{"formula": "SiSSe", "sg": "P3m1", "case": "sheet, 2 layers", "xc": "r2SCAN+rVV10", "remark": "doubtful", "IP [eV]": 6.26}